Calculated properties

Calculations on RhPt₃Sb₄ (P2/m, #10) with DFT-r2SCAN yield an elastic constant C11 of 251 GPa, an elastic constant C12 of 100 GPa, an elastic constant C13 of 102 GPa, an elastic constant C22 of 190 GPa, an elastic constant C23 of 122 GPa and an elastic constant C33 of 188 GPa. Calculations on La₈RuZn₂ (C2/m, #12) with DFT-r2SCAN yield an elastic constant C44 of 15.6 GPa, an elastic constant C55 of 11.5 GPa, an elastic constant C66 of 21.5 GPa, an elastic constant C15 of -6.9 GPa, an elastic constant C25 of -2.2 GPa and an elastic constant C35 of -3.4 GPa. With r²SCAN+U shifted to the HSE06 gap, we obtain for BiMg30CoO32 (P4/mmm) a refractive index at 589 nm (E ⊥ c) of 1.82 and a refractive index for 589 nm light polarised parallel to the c-axis of 1.81. Calculations on Bi₅Nb₃O₁₅ (Pnc2, #30) with r²SCAN+rVV10 yield an enthalpy of formation of -2.1 eV per atom. With r²SCAN+rVV10 shifted to the HSE06 gap, we obtain for C₄H₄CdN₄O₆ (P2₁/c, #14) a b-axis refractive index at 589 nm of 1.66, a refractive index for 589 nm light polarised parallel to the c-axis of 1.74 and a n(589 nm) for E ⊥ bc of 1.81. With DFT-r2SCAN, we obtain for Ho3Ir4Ge13 (Pm-3n) a N(EF) with SOC of 0.33 per eV per atom. With DFT-r2SCAN, we obtain for Zn₁₇In₂ (R3̄m, #166) a ρ × λ (worst axis) of 12.4 ×10⁻¹⁶ Ω m². With DFT-r2SCAN, we obtain for LaNiAl₃ (Pnma, #62) a ρ × λ (worst axis) of 43.2 ×10⁻¹⁶ Ω m². With DFT-r2SCAN, we obtain for Ti₈CN₂ (C2/m, #12) an average Ti Bader charge of 0.79 e, an average C Bader charge of -2.39 e and an average N Bader charge of -1.97 e. Calculations on SrCo₂V₂O₈ (strontium cobalt vanadate) (I4₁cd, #110) with r²SCAN+U yield a Co 3d orbital occupancy per atom of 7.1, a centroid of the occupied Co 3d PDOS (E_VBM = 0) of -2.55 eV, a V 3d orbital occupancy per atom of 2.9, a centroid of the occupied V 3d PDOS (E_VBM = 0) of -3.88 eV, an O 2p orbital occupancy per atom of 5.0 and a centroid of the occupied O 2p PDOS (E_VBM = 0) of -3.09 eV. Calculations on C₇H₅NO₄ (P1̄, #2) with r²SCAN+rVV10 shifted to the HSE06 gap yield a n(0) of 1.81, a high-frequency dielectric constant of 3.29, an index of refraction n for 589 nm light of 1.87, a birefringence Δn at long wavelengths of 0.377, a Δn at 589 nm of 0.433 and a V-number of 18. With DFT-r2SCAN, we obtain for Ca₅SnS₆ (C2/m, #12) an average volume of calcium atoms by Bader partitioning of 13.4 Å^3, an average volume of tin atoms by Bader partitioning of 22.1 Å^3 and an average volume of sulfur atoms by Bader partitioning of 32.2 Å^3. Calculations on Rb₂TlGaF₆ (Fm3̄m, #225) with DFT-r2SCAN yield an electron band mass of 0.80 m0. Calculations on Li₈Ti₄O₁₁ (P1, #1) with r²SCAN+U yield a volume of 9 A^3/atom. Calculations on Bi₂NiAlO₆ (R3, #146) with r²SCAN+U yield an Al–O nearest-neighbor distance of 1.87 Å, a Ni–O nearest-neighbor distance of 2.04 Å and a Bi–O nearest-neighbor distance of 2.26 Å. With r²SCAN+rVV10, we obtain for Cs3Al2Bi3 (P21/m) an electron DOS effective mass of 0.75 m0, a NC (300 K) of 1.6e+19 cm^-3, an energy distance from the lowest conduction band to the next of 0.36 eV, a hole effective mass mh* of 1.3 m0, a valence band DOS mass of 2.8 m0 and a Nv at room temperature of 1.2e+20 cm^-3.